First-principles data

H/Ge(100)-(2×1) (1 H per dimer atom) vs a-SiO₂ (OH density 4.1 nm⁻²), initial uptake of AsH3 with no inhibitor, precursor gas at 10 Pa
functional: transition-state theory on optB88-vdW//r²SCAN+rVV10 (no better than guessing on published processes)
remark: r2SCAN+rVV10 missed its lab check on sticking probabilities; first steps on ideal surfaces, not a film's selectivity; one patch of a glass that a learned potential made; the limits are for a further step that takes 1 s or no time; the slab has a lower form; this approach missed its lab check on selectivity; uptake on H-terminated Ge may be too low
lower limit of log10 of the uptake rate on H-terminated Ge over that on SiO2 (400 °C): 3.3
lower limit of log10 of the uptake rate on H-terminated Ge over that on SiO2 (500 °C): 3.0
lower limit of log10 of the uptake rate on H-terminated Ge over that on SiO2 (600 °C): 2.7
upper limit of log10 of the uptake rate on H-terminated Ge over that on SiO2 (400 °C): 5.3
upper limit of log10 of the uptake rate on H-terminated Ge over that on SiO2 (500 °C): 4.6
upper limit of log10 of the uptake rate on H-terminated Ge over that on SiO2 (600 °C): 4.2